First-principles data

Task: estimate the LDA result for YSc₂GaN₄ [#65] (-2.4% isotropic strain within the (001) plane).
Answer: theoretical minimum vertical band gap 0.209 eV